Task: estimate the r2SCAN+rVV10 result for Pd2SnO6 in C2/m.
Answer: hole mass (at 24° from [101]) 1.6 m_e, hole mass (along b) 4.0 m_e and hole mass (at 17° from [10−1]) 8.1 m_e

Task: estimate the r²SCAN result for yttrium protactinium vanadium oxide (YPaV2O8) in I-4m2, No. 119.
Answer: hole mass (in the ab plane) 2.2 m_e